{"compound": "rock-salt HfN", "space_group": "Fm-3m", "system": "(110) surface, 12.7 Å film", "method": "BLYP", "remark": "doubtful: it includes the strain energy of another functional's geometry", "surface energy [J/m2]": 2.28}
{"compound": "AgCuSn", "space_group": "I4/mmm", "system": "(001) surface, 12.8 Å film", "method": "SevenNet-0 (machine-learned potential)", "surface energy [J/m2]": 0.32}
{"compound": "monoclinic ScAlGaN₃ (010) surface", "space_group": "No. 15", "system": "film thickness 13.9 Å", "method": "GGA-PBE", "surface energy [J/m2]": 1.72}
{"compound": "monoclinic ordered AlP₀.₂₅As₀.₅Sb₀.₂₅ (010) surface", "space_group": "No. 8", "system": "film thickness 10.2 Å", "method": "r²SCAN", "remark": "doubtful: it includes the strain energy of another functional's geometry", "surface energy [J/m2]": 0.77}